Computed values

When FePtNi6 in Pmm2, #25 (-1% biaxial strain in the (001) plane) is calculated with GGA-PBE, the largest Pt–ligand distance in the first coordination shell is 2.576 angstrom and the lattice strain perpendicular to the (001) planes is 0.967 %.